First-principles data

formula & symmetry & functional & result \\
\hline
α-Al4SiC4 & - & r2SCAN shifted to the HSE06 gap & n⊥c (λ = 589 nm) 2.64; refractive index n in the crystallographic c direction at λ = 589 nm 2.84 \\
Ba3MgSi2 & No. 72 & r2SCAN shifted to the HSE06 gap & refractive index along the a axis at 589 nm 4.76; refractive index at 589 nm for light polarized along b 3.79; refractive index n in the crystallographic c direction at λ = 589 nm 4.00 \\
α-EuB2O4 & - & r2SCAN & europium electric field gradient (Vzz) 3.25 ×10²¹ V/m²; Eu quadrupolar asymmetry parameter ηQ 0.56; magnitude of e²qQ/h at the Eu site 70.9 MHz; highest ν_NQR(Eu) 20.2 MHz; boron electric field gradient (Vzz) 2.51 ×10²¹ V/m²; B quadrupolar asymmetry parameter ηQ 0.53 \\
LiYS2 & No. 166 & r2SCAN shifted to the HSE06 gap & refractive index n (λ → ∞) 2.30; ε_inf 5.28; refractive index n (λ = 589 nm) 2.41; Δn(λ → ∞) 0.084; Δn at 589 nm 0.102; reciprocal dispersive power 16 \\
Co2As2O7 & P1 & r2SCAN+U & effective mass of holes in a direction inclined at 9° to [011] 26 m₀ \\
YHf4Ru5 & No. 123 & r2SCAN & elastic tensor component C11 365 GPa; elastic tensor component C12 99.6 GPa; elastic tensor component C13 96.8 GPa; elastic tensor component C33 351 GPa; elastic tensor component C44 74.6 GPa; elastic tensor component C66 77.9 GPa \\
Cd4MnS5 & No. 160 & r2SCAN+rVV10 & average net Bader charge per Cd atom 0.93 e; average net Bader charge per Mn atom 1.23 e; average net Bader charge per S atom -0.99 e \\
Cr2Ge2O7 & C2/m & r2SCAN+U shifted to the HSE06 gap & direct absorption onset at α = 1 μm⁻¹ 4.42 eV; computed absorption onset energy minus bandgap 0.16 eV; direct absorption onset at α = 10 μm⁻¹ 4.54 eV; α_direct at λ = 589 nm 0.00 per μm; photovoltaic efficiency limit of a 0.5 μm film from direct optical transitions 0.0 % \\
Na5AgP2 & No. 194 & r2SCAN shifted to the HSE06 gap & refractive index n (λ → ∞) 2.57; ε_inf 6.61; refractive index n (λ = 589 nm) 3.28; Δn(λ → ∞) 0.551; Δn at 589 nm 1.312; direct absorption onset at α = 1 μm⁻¹ 1.75 eV \\
Ag6PdF12 & No. 148 & r2SCAN & Fermi-level DOS projected onto Ag 4d orbitals (per eV per Ag atom) 0.86; Fermi-level DOS projected onto Pd 4d orbitals (per eV per Pd atom) 0.21; Fermi-level DOS projected onto F 2p orbitals (per eV per F atom) 0.19 \\
full-Heusler MnCo2As & - & r2SCAN & B0 197 GPa \\
CaMn2(P2O7)2 & No. 1 & r2SCAN+U & average net Bader charge per Ca atom 1.70 e; average net Bader charge per Mn atom 1.92 e; average net Bader charge per P atom 3.88 e; average net Bader charge per O atom -1.50 e \\